Simulation summary

NaCdMoF₆ (space group P3̄1c) by r2SCAN+U => theoretical lowest direct bandgap 3.10 eV
Mn₄AsBr₅ (space group P1) by r2SCAN+U => theoretical lowest direct bandgap 2.57 eV
La₃SbSe₃ (space group C2) by HSE06 hybrid DFT => theoretical lowest direct bandgap 0.91 eV
Cs₄Cu₂Cd₅Se₈ (space group P4̄2m) by r2SCAN+rVV10 => theoretical lowest direct bandgap 1.24 eV
CoO₂H (space group Pnnm), spin-unpolarized by r2SCAN+U => theoretical lowest direct bandgap 2.49 eV
FeNb₂S₆ (space group P6₃/mcm) by HSE06 hybrid DFT => theoretical lowest direct bandgap 1.81 eV
ZnInAlTe₄ (space group I4̄) by HSEsol => theoretical lowest direct bandgap 2.17 eV, density 5.44 g/cm^3
Lu2ZrWO8 (space group I-42m) by HSE06 hybrid DFT => theoretical lowest direct bandgap 4.42 eV
Li₇N₂I (space group Fd3̄m) by HSE06 hybrid DFT => theoretical lowest direct bandgap 3.01 eV
FeOF (space group Pmn2₁) by HSE06 hybrid DFT => theoretical lowest direct bandgap 4.00 eV, density 4.55 g/cm^3; vs lab value: FeOF (rutile, P42/mnm): density 4.55 g/cm³ (single crystal, X-ray density, X-ray cell)
BaSc₂ZrSe₆ (space group P312) by HSE06 hybrid DFT => theoretical lowest direct bandgap 2.40 eV
Mn₂O₃ (space group Iba2) by r2SCAN+U => theoretical lowest direct bandgap 1.41 eV; vs lab value: Mn2O3 (ζ, perovskite, P-1): band gap 0.45 eV (direct)
InAl2P3 (space group Cmc21) by HSE06 hybrid DFT => theoretical lowest direct bandgap 2.74 eV, density 3.29 g/cm^3, energy relative to competing phases 4 meV/atom
Cs₂PtC₂ (space group P3̄m1) by HSE06 hybrid DFT => theoretical lowest direct bandgap 2.00 eV
NaMn₂HO₂ (space group Cmc2₁) by HSE06 hybrid DFT => theoretical lowest direct bandgap 3.71 eV
LiSrC2N (space group P1) by HSE06 hybrid DFT => theoretical lowest direct bandgap 3.67 eV